Computed values

| formula | space group | system | method | remark | phonon-limited resistivity at 300 K [μΩ cm] | experiment |
|---|---|---|---|---|---|---|
| CaLaSe2 | P4/mmm | - | PBEsol | - | 16.1 | - |
| Al<sub>2</sub>Ti | No. 63 | at the lattice parameters of MoAl<sub>2</sub> | r2SCAN | - | 20.6 | - |
| CuBe<sub>5</sub> | No. 216 | at the lattice parameters of Be<sub>5</sub>Pd | PBEsol | - | 9.2 | - |
| Ti<sub>3</sub>Si<sub>5</sub> | No. 189 | - | PBEsol | - | 77.9 | - |
| LaMg<sub>4</sub> | No. 87 | - | r2SCAN | - | 41.6 | - |
| Nb-Mo-Ag-Al compound Nb3Mo3AgAl | #25 | - | PBEsol | doubtful | 107.0 | - |
| V<sub>4</sub>NbTa | No. 216 | - | r2SCAN | doubtful | 115.7 | - |
| Pt2CuAl5 | Pm | - | r2SCAN | - | 19.3 | - |
| Zr<sub>3</sub>ScGe<sub>2</sub> | No. 115 | - | r2SCAN | - | 59.9 | - |
| Ir<sub>3</sub>Ru<sub>3</sub>W<sub>2</sub> | No. 187 | - | r2SCAN | - | 10.8 | - |
| alpha-Ti | P63/mmc | +2% uniaxial strain along [0001] | r2SCAN | - | 44.8 | unstrained Ti (α, hcp, P63/mmc): resistivity = 42 μΩ cm (293 K) |
| PdV<sub>2</sub> | No. 129 | - | r2SCAN | - | 25.5 | - |
| YAl<sub>2</sub> (yttrium dialuminide) | No. 194 | - | r2SCAN | - | 25.9 | - |
| Lu2N | P-3m1 | - | r2SCAN | - | 45.1 | - |
| Al<sub>7</sub>Nb | No. 225 | - | PBEsol | doubtful: two programs disagree under PBEsol | 43.5 | - |
| MoVN | No. 74 | - | PBEsol | - | 32.8 | - |